Q: What does HSE06 give for Ga incorporated on the In sublattice (Ga<sub>In</sub>) (site 2 of 2) in tetragonal Mg<sub>12</sub>RhIn<sub>3</sub> (No. 123) (1-in-6 replacement)?
A: The density of states within about 0.4 eV of the Fermi level is 0.375 states/eV per atom.

Q: What does r²SCAN give for a neutral Cu vacancy defect (v<sub>Cu</sub>) (8-fold site) in tetragonal TiCu<sub>5</sub>In<sub>2</sub> (No. 123) (calculated in a cell of 32 atoms)?
A: The density of states within about 0.4 eV of the Fermi level is 0.420 states/eV per atom.

Q: What does LDA give for Ti<sub>4</sub>C<sub>3</sub>Ge MAX phase?
A: The density of states within about 0.4 eV of the Fermi level is 0.286 states/eV per atom.

Task: estimate the r²SCAN result for monoclinic Ru<sub>2</sub>PdNiSi<sub>4</sub> (No. 6).
Answer: density of states within about 0.4 eV of the Fermi level 0.282 states/eV per atom